The recoil ejection of SiCl from the surface of Si(111), with one Cl on each top Si atom (kick 25° from the outward normal at a random open azimuth to the group SiCl as a whole, which has 3 Si-Si bonds to the surface and whose Si lies 2.06 Å below the highest atom, 1.15 nm² cell at 0 K) was studied in r2SCAN+rVV10 on r2SCAN geometries (remark: the same calculation in r2SCAN missed its lab check on differences between elements' cohesive energies), where its frozen-atom removal energy (to take neutral SiCl far away with every atom frozen) equals 6.44 eV. The recoil ejection of OH from the surface of 4H-SiC(0001), with one OH on each top Si atom (T = 0 K, supercell area 0.98 nm², outward normal recoil of the whole OH species, with its O atom 0.41 Å deeper than the topmost atom and 1 O–Si bond to the surface) was studied in r2SCAN (remark: not checked against measurements), where its frozen-atom removal energy (to take neutral OH far away with every atom frozen) equals 5.79 eV. The recoil ejection of SiF from the surface of Si0.5Ge0.5(100)-(2×1), with one H on each dimer atom, then modified (H replaced by F: 1.6 per nm²) (kick along the outward normal to the group SiF as a whole, which has 3 Si-Ge bonds to the surface and whose Si lies 1.53 Å below the highest atom, 1.22 nm² cell at 0 K) was studied in RPBE on r2SCAN geometries (remark: not checked against measurements), where its frozen-atom removal energy (to take neutral SiF far away with every atom frozen) equals 4.97 eV. The recoil ejection of O from the surface of alpha-cristobalite SiO2 (101) (chlorine coverage: 4.9 atoms/nm²) (O atom 1.87 Å below the topmost atom, with 2 O-Si bonds to the surface, recoil along the outward surface normal, 1.63 nm² cell, 0 K) was studied in PBEsol on r2SCAN geometries (remark: not checked against measurements), where its frozen-atom removal energy (to take neutral O far away with every atom frozen) equals 9.56 eV. Within HSE06 on r2SCAN geometries, the recoil ejection of N from the surface of rearranged form of bare β-Si3N4(0001) (kick along the outward normal to the N atom, which has 3 N-Si bonds to the surface and lies 0.46 Å below the highest atom, 1.50 nm² cell at 0 K) (remark: not checked against measurements) is found to have a frozen-atom removal energy (to take neutral N far away with every atom frozen) of 9.46 eV. Within r2SCAN+rVV10 on r2SCAN geometries, the recoil ejection of Cl from the surface of clean Cu(111) + 1.5 Cl/nm² (outermost Cl atom with 3 Cl-Cu bonds to the surface, recoil along the outward surface normal, 0.66 nm² cell, 0 K) (remark: the same calculation in r2SCAN missed its lab check on differences between elements' cohesive energies) is found to have a frozen-atom removal energy (to take neutral Cl far away with every atom frozen) of 3.64 eV. The recoil ejection of O from the surface of initially bare TiN(100), then modified (N replaced by 2 O: 1.4 per nm²) (outermost O coordinated to 1 Ti of the surface, kicked straight out along the normal, lateral cell area 0.71 nm², 0 K) was studied in RPBE on r2SCAN geometries (remark: not checked against measurements), where its frozen-atom removal energy (to take neutral O far away with every atom frozen) equals 7.36 eV. The recoil ejection of W from the surface of clean W(110) + 14.2 H/nm² (kick along the outward normal to the W atom, which has 10 W-W and 3 W-H bonds to the surface and lies 1.10 Å below the highest atom, 0.85 nm² cell at 0 K) was studied in r2SCAN (remark: this method missed its lab check on differences between elements' cohesive energies; the free atom's calculated spin isn't the real one's), where its frozen-atom removal energy (to take neutral W far away with every atom frozen) equals 10.00 eV. Within RPBE on r2SCAN geometries, the recoil ejection of OH from the surface of amorphous Si2N2O with 1.7 NH2, 3.4 OH and 3.4 NH per nm² (T = 0 K, supercell area 1.18 nm², outward normal recoil of the whole OH species, with its O atom 1.02 Å deeper than the topmost atom and 1 O–Si bond to the surface) (remark: not checked against measurements; a learned potential made the glass) is found to have a frozen-atom removal energy (to take neutral OH far away with every atom frozen) of 5.55 eV. Within r2SCAN+rVV10 on r2SCAN geometries, the recoil ejection of H from the surface of clean Ru(0001) + 4.0 H/nm² (outermost H atom with 3 H-Ru bonds to the surface, recoil along the outward surface normal, 0.76 nm² cell, 0 K) (remark: the same calculation in r2SCAN missed its lab check on differences between elements' cohesive energies) is found to have a frozen-atom removal energy (to take neutral H far away with every atom frozen) of 3.06 eV. Within HSE06 on r2SCAN geometries, the recoil ejection of AlF from the surface of fluorinated α-Al2O3(0001), with 5.1 terminal F and 5.1 bridging F per nm² (kick along the outward normal to the group AlF as a whole, which has 2 Al-O and 1 Al-F bonds to the surface and whose Al lies 1.61 Å below the highest atom, 1.37 nm² cell at 0 K) (remark: not checked against measurements) is found to have a frozen-atom removal energy (to take neutral AlF far away with every atom frozen) of 10.39 eV. The recoil ejection of F from the surface of amorphous HfO2 with 6.7 OH per nm², then modified (OH replaced by F: 0.8 per nm²) (outermost F coordinated to 1 Hf of the surface, kicked straight out along the normal, lateral cell area 1.19 nm², 0 K) was studied in PBEsol on r2SCAN geometries (remark: not checked against measurements; a learned potential made the glass), where its frozen-atom removal energy (to take neutral F far away with every atom frozen) equals 7.65 eV. The recoil ejection of Se from the surface of single-layer WSe2 (kick 25° from the outward normal at a random open azimuth to the Se atom, which has 3 Se-W bonds to the surface and is outermost, 1.51 nm² cell at 0 K) was studied in r2SCAN (remark: not checked against measurements), where its frozen-atom removal energy (to take neutral Se far away with every atom frozen) equals 5.82 eV. Within r2SCAN, the recoil ejection of N from the surface of bare AlN(10-10) surface (outermost N atom with 3 N-Al bonds to the surface, recoil along the outward surface normal, 0.93 nm² cell, 0 K) (remark: not checked against measurements) is found to have a frozen-atom removal energy (to take neutral N far away with every atom frozen) of 8.98 eV. Within r2SCAN+rVV10 on r2SCAN geometries, the recoil ejection of Al from the surface of Al(111) without adsorbates (kick along the outward normal to the Al atom, which has 9 Al-Al bonds to the surface and is outermost, 0.83 nm² cell at 0 K) (remark: the same calculation in r2SCAN missed its lab check on differences between elements' cohesive energies) is found to have a frozen-atom removal energy (to take neutral Al far away with every atom frozen) of 4.36 eV. The recoil ejection of As from the surface of bare In0.5Ga0.5As(110) surface (kick along the outward normal to the As atom, which has 2 As-In and 1 As-Ga bonds to the surface and is outermost, 1.46 nm² cell at 0 K) was studied in RPBE on r2SCAN geometries (remark: not checked against measurements), where its frozen-atom removal energy (to take neutral As far away with every atom frozen) equals 4.52 eV.